Computed values

cubic barium palladium hydride (Ba2Pd4H) in F-43m by DFT (r2SCAN) => density 8.54 g/cm³, cohesive energy 3.84 eV/atom, states at Fermi level 0.488 per eV per atom
tetragonal intermetallic Fe3CoPt2 in P4/mmm by DFT (PBE) => density 12.97 g/cm³, energy above competing phases 29 meV/atom, cohesive energy 5.29 eV/atom, states at Fermi level 0.75 per eV per atom
PdCl2 in Pnnm by DFT (PBE) => density 3.04 g/cm³, cohesive energy 2.70 eV/atom; vs observed: PdCl2 (phase not stated): density 4.08 g/cm³ (291 K), cohesive energy 2.83 eV per atom (heats of formation)
hcp Re in P63/mmc by DFT (PBE) => density 20.68 g/cm³, energy above competing phases 0 meV/atom, cohesive energy 7.84 eV/atom, states at Fermi level 0.78 per eV per atom; vs observed: density 21.04 g/cm³ (hexagonal, 293 K), cohesive energy 769.9 kJ/mol (atomisation enthalpy at 298 K)
low-cristobalite AlPO4 in C2221 by DFT (PBE) => density 2.14 g/cm³, energy above competing phases -96 meV/atom, cohesive energy 5.86 eV/atom; vs observed: density 2.28 g/cm³ (orthorhombic (pseudotetragonal), calculated from X-ray cell)
tetragonal rubidium lithium bromide (RbLi3Br4) in I-42m by DFT (r2SCAN) => density 3.12 g/cm³, energy above competing phases 51 meV/atom, cohesive energy 3.11 eV/atom
orthorhombic intermetallic LuScPd in Pnma by DFT (r2SCAN) => density 8.24 g/cm³, energy above competing phases -11 meV/atom, cohesive energy 4.81 eV/atom, states at Fermi level 1.03 per eV per atom
ThPtSn in P63mc by DFT (r2SCAN) => density 12.33 g/cm³, cohesive energy 6.04 eV/atom, states at Fermi level 0.099 per eV per atom